Computed values

A Te_Ge center in stannite Cu2HgGeS4 in I-42m (1/4 substitution) was studied in DFT-LDA (remark: doubtful: it includes the strain energy of another functional's geometry), where its substitution energy equals 2.45 eV. Within r2SCAN+SOC, Pt2PdGe4(11-20) surface in R-3m (4.0 Å thick layer) is found to have a density of states within about 0.2 eV of the Fermi level of 0.573 states/eV per atom.